HSE06-D3(BJ)//r2SCAN+rVV10 run on clean GaAs(001)-c(4×4)β, neutral C atom on As's site, 1.28 nm² cell (remark: r2SCAN+rVV10 missed its lab check; its electronic state is in doubt; may include the trapping of the dopant's carrier) finished: segregation energy from the eighth atomic layer to the top atomic layer (negative if favourable) = -0.11 eV, segregation energy from the eighth atomic layer to the second atomic layer (a fourfold site next to two anions) (negative if favourable) = -0.36 eV, segregation energy from the eighth atomic layer to the second atomic layer (a threefold site next to one anion) (negative if favourable) = -0.22 eV, segregation energy from the eighth atomic layer to the fourth atomic layer (negative if favourable) = -0.53 eV, segregation energy from the eighth atomic layer to the sixth atomic layer (negative if favourable) = 0.01 eV
rev-vdW-DF2//r2SCAN+rVV10 run on clean GaAs(001)-c(4×4)β surface, neutral Bi atom on As's site, 1.28 nm² slab cell (remark: r2SCAN+rVV10 missed its lab check) finished: segregation energy from the eighth atomic layer to the top atomic layer (negative if favourable) = -1.35 eV, segregation energy from the eighth atomic layer to the second atomic layer (a fourfold site next to two anions) (negative if favourable) = -0.59 eV, segregation energy from the eighth atomic layer to the second atomic layer (a threefold site next to one anion) (negative if favourable) = -0.96 eV, segregation energy from the eighth atomic layer to the fourth atomic layer (negative if favourable) = -0.24 eV, segregation energy from the eighth atomic layer to the sixth atomic layer (negative if favourable) = 0.03 eV
HSE06-D3(BJ)//r2SCAN+rVV10 run on Si(111) surface with H termination, neutral Ga atom on Si's site, 1.15 nm² slab cell (remark: r2SCAN+rVV10 missed its lab check) finished: segregation energy from the eighth atomic layer to the top atomic layer (negative if favourable) = 0.23 eV, segregation energy from the eighth atomic layer to the second atomic layer (negative if favourable) = 0.12 eV, segregation energy from the eighth atomic layer to the third atomic layer (negative if favourable) = -0.01 eV, segregation energy from the eighth atomic layer to the fourth atomic layer (negative if favourable) = 0.01 eV, segregation energy from the eighth atomic layer to the top atomic layer, with that site's H gone to the gas as ½ H2 (negative if favourable) = -0.25 eV